Calculated properties

## rutile tin dioxide (No. 136), scandium substituting for tin (ScSn), charge 0, spin 1/2, about Cs symmetry
HSE results
total spin population on the O atoms: 1.02 electrons
total spin population on the Sc atoms: -0.01 electrons
total spin population on the Sn atoms: -0.02 electrons